- MgScRh in I4mm: DFT (r2SCAN) (remark: doubtful) density of electronic states g(E) within roughly 0.2 eV on either side of the Fermi level 0.254 states/eV per atom, average v_F 2.697 10⁵ m/s, c-axis Drude plasma frequency 1.997 eV, ρλ along the c-axis 47.63 10⁻¹⁶ Ω m²
- VGeP in P4/nmm, on the lattice of TaGeP: DFT (LDA) density of electronic states g(E) within roughly 0.2 eV on either side of the Fermi level 0.396 states/eV per atom